DFT results

LiCa2Mg2B3N6 (Fmmm) by r²SCAN (remark: doubtful: the cell and its end members may not have kept one structure) -> formation energy referenced to the Im-3m phases of LiCa4B3N6 and LiMg4B3N6 -15.78 meV per atom